Calculated properties

amorphous SiO2 slab bearing 4.1 OH per square nanometer of surface, band of the Si-O stretch of OH bonded to Hf and Si (mixed with the torsion of OH bonded to Si; 2 modes per cell) at the reacting site before the step O-H* + O-Hf(OH)3* → (O)2Hf(OH)2* + H2O (earlier: HfCl4 binds at O-H and loses Cl as HCl, then H2O replaces the grafted group's Cl with OH, releasing HCl (three times)), 1.5 nm² supercell by rev-vdW-DF2 (remark: such values missed their lab check in r2SCAN+rVV10; one small patch, and a learned potential made the glass) → harmonic wavenumber (intensity-weighted mean) 898 cm-1
H–Si(100)(2×1) with one Si–H bond per dimer atom, band of the C-C stretch of CH3 bonded to C (mixed with the rock of CH3 bonded to C; the highest in wavenumber of 3 such; one mode per cell) at the reacting site after the step Si-H* + Hf(NEtMe)4 → Si-Hf(NEtMe)3* + HNEtMe, 1.2 nm² supercell by r2SCAN+rVV10 (remark: the product may have lower forms) → harmonic wavenumber 1073 cm-1
β-Si3N4(0001) with 6.0 NH2/nm² and 6.0 NH/nm², band of the rock of NH2 bonded to Si (3 modes per cell) at the reacting site after the step N-H* + SiMe3(NMe2) → N-SiMe2(NMe2)* + CH4, 1.5 nm² supercell by DFT-PBEsol (remark: such values missed their lab check in r2SCAN+rVV10; the product may have lower forms) → harmonic wavenumber (intensity-weighted mean) 882 cm-1